Relaxed structures from a DFT study of the aqueous cleavage of the Si-Br bond of Si(SiH3)3-Br (a cluster model of silicon after a halogen's etch) by acid hydrolysis with H3O⁺; 4 further explicit waters

They can include metastable forms and fragments. Learned potentials proposed many of the starting structures.

The reactants' complex (1 Br, 20 H, 5 O and 4 Si atoms, charge +1, singlet), relaxed in B3LYP-D4 in a continuum of water:
30
pbc="F F F"
Si -1.451 0.4 -1.564
Si 0.725 1.272 -1.646
Si 2.504 -0.255 -1.716
Si 1.075 3.179 -0.319
Br 0.748 2.053 -3.855
O -1.581 0.933 2.462
O -0.17 -3.177 -1.244
O -2.008 -1.806 2.321
O 0.207 -2.138 1.098
O 0.728 0.383 1.099
H -2.395 1.52 -1.822
H -1.605 -0.607 -2.645
H -1.785 -0.222 -0.263
H 3.676 0.415 -2.338
H 2.885 -0.757 -0.374
H 2.111 -1.41 -2.569
H 1.236 4.377 -1.184
H -0.087 3.394 0.58
H 2.301 3.018 0.503
H -2.209 1.469 1.95
H -1.538 1.358 3.334
H -0.044 0.693 1.635
H 0.39 -2.822 -1.954
H -1.079 -3.076 -1.57
H -2.047 -2.201 3.206
H -1.961 -0.83 2.465
H -0.698 -2.102 1.593
H 0.055 -2.501 0.158
H 1.519 0.596 1.618
H 0.501 -1.159 1.042

The products' complex (1 Br, 20 H, 5 O and 4 Si atoms, charge +1, singlet), relaxed in B3LYP-D4 in a continuum of water:
30
pbc="F F F"
Si -2.646 -2.277 -1.074
Si -1.597 -0.664 0.278
Si -1.007 -1.554 2.37
Si -2.914 1.272 0.535
Br -0.648 1.683 -2.873
O 3.733 -0.124 0.221
O 1.401 3.307 -0.895
O 1.641 1.435 0.753
O 1.948 -1.715 -0.737
O -0.102 -0.212 -0.435
H -1.772 -3.469 -1.233
H -3.918 -2.691 -0.427
H -2.946 -1.718 -2.418
H -2.237 -2.033 3.052
H -0.357 -0.514 3.211
H -0.067 -2.693 2.203
H -3.85 1.057 1.672
H -3.71 1.575 -0.679
H -2.033 2.426 0.851
H 4.395 0.209 -0.409
H 2.721 -1.134 -0.395
H 4.236 -0.474 0.977
H 0.76 2.925 -1.548
H 0.956 4.085 -0.52
H 2.51 0.958 0.6
H 1.584 2.262 0.1
H 1.086 -1.155 -0.659
H 2.103 -1.914 -1.68
H -0.203 0.344 -1.269
H 0.936 0.803 0.425

An intermediate (1 Br, 20 H, 5 O and 4 Si atoms, charge +1, singlet), relaxed in B3LYP-D4 in a continuum of water:
30
pbc="F F F"
Si -1.643 -2.329 2.06
Si -1.267 -1.375 -0.043
Si -1.89 0.854 -0.393
Si -1.009 -2.771 -1.903
Br -3.94 -1.862 -0.418
O 2.443 1.929 0.12
O 1.941 0.124 -1.728
O 1.174 4.052 -0.47
O 0.622 -1.095 0.232
O 1.3 0.656 2.121
H -0.39 -2.338 2.869
H -2.663 -1.552 2.808
H -2.104 -3.732 1.914
H -0.705 1.755 -0.3
H -2.87 1.292 0.633
H -2.485 1.027 -1.742
H -1.545 -4.123 -1.609
H 0.431 -2.915 -2.262
H -1.718 -2.205 -3.077
H 2.299 1.282 -0.642
H 1.923 2.798 -0.097
H 2.029 1.505 0.937
H 1.372 0.422 -2.459
H 0.219 3.899 -0.378
H 1.372 4.797 0.122
H 2.696 -0.325 -2.145
H 1.13 -0.725 -0.547
H 0.871 -0.517 1.009
H 0.541 1.104 2.532
H 1.867 0.367 2.855
